Simulation summary

## O at the asymmetric 35.4° grain boundary (1 -4 1)/(-11 -4 5) (Σ27) in fcc Cu, lowest arrangement found, 9.83 solute atoms per nm²
PBEsol + Landauer transport results
remark: the same calculation in r2SCAN missed its lab check on pure metals' clean boundaries; the solute changed the boundary's structure; a lower structure may exist
specific resistance added to the clean boundary's: 1.65 fΩ m²
specific resistance: 1.82 fΩ m²
mean electron reflection probability: 67.3 %
Landauer conductance per area: 0.3702 ×10¹⁵ S/m²

## ruthenium aluminide (RuAl) (No. 221), freestanding 1.94-nm-thick (100)-oriented thin film, atomic layers: 13, termination: Al on both faces
RPBE on rescaled r²SCAN geometries results
remark: this method missed its lab check on elements' work functions
work function: 3.13 eV

## amorphous In-Ga-Zn oxide (In:Ga:Zn = 1:1:2), O atom (bonded to 2 In and 2 Zn; 3.90 Å from the defect) at an O vacancy holding two H (charge +2; as one H on metal and a hydroxyl; the missing O was bonded to 3 In and 1 Zn; nearest metals Zn at 1.9 Å, In at 2.0 Å, In at 2.3 Å, In at 2.9 Å and Zn at 3.7 Å)
r2SCAN meta-GGA results
remark: such values missed their lab check; a learned potential made the glass; the sign means little, as η is near 1
quadrupole coupling C_Q of ¹⁷O: -1.99 MHz
field-gradient asymmetry η: 0.97

## SiHBr(a) → SiBr(a) + H(a) on the Si-terminated (111) face of TiSi2, Strukturbericht C54
harmonic transition-state theory on r²SCAN+rVV10//rev-vdW-DF2 results
remark: the same calculation in rev-vdW-DF2 missed its lab check on barriers
log10 of the forward rate constant in s⁻¹ (200 °C): 6.9
log10 of the forward rate constant in s⁻¹ (300 °C): 7.9
log10 of the forward rate constant in s⁻¹ (400 °C): 8.7
log10 of the backward rate constant in s⁻¹ (300 °C, per site at unit coverages): 8.9

## reaction H3PO4 + SiF(OH)3 → HF + Si(OH)3(OP(O)(OH)2) in water, 1 M undissociated species in pure water, implicit solvent only
r²SCAN-D4/SMD//B3LYP-D4 results
remark: checked against only a few measurements; the continuum hydrates HF too weakly
Gibbs energy of reaction at 25 °C: 44.6 kJ/mol

## CH2C(C)O adsorbed on Rh(111)
rev-vdW-DF2 results
net Bader charge on the adsorbate: -0.66 e
work function change on adsorption (one adsorbate per 1.01 nm²): -0.13 eV
highest harmonic wavenumber of the adsorbate: 3123 cm-1

## short-circuited Mo(110)/Hf0.5Zr0.5O2(001)/Mo(110) capacitor with a polar Pca2_1 film, 8 cation planes thick, ordered alloy, bcc Mo strained to fit the film, abrupt single-domain model, polarization counted from cubic fluorite, with Nb in place of all the outermost cations and 1/2 O added for each outermost cation at its top interface, at the top electrode
PBEsol with a finer k-mesh on r²SCAN+rVV10 geometries results
remark: the same calculation in r2SCAN+rVV10 missed its lab check; includes any change in the interface's bonding
change in the electron barrier on polarization switching (pointing away from the electrode minus toward it): 0.40 eV

## isolated system of one neutral beryllium atom and one neutral titanium atom, most stable electronic state found
scalar-relativistic r²SCAN results
highest occupied orbital energy (0.07 Å apart): -3.41 eV
highest occupied orbital energy (0.1 Å apart): -3.97 eV
highest occupied orbital energy (0.125 Å apart): -3.37 eV
highest occupied orbital energy (0.15 Å apart): -2.77 eV
highest occupied orbital energy (0.2 Å apart): -2.29 eV
highest occupied orbital energy (0.25 Å apart): -2.20 eV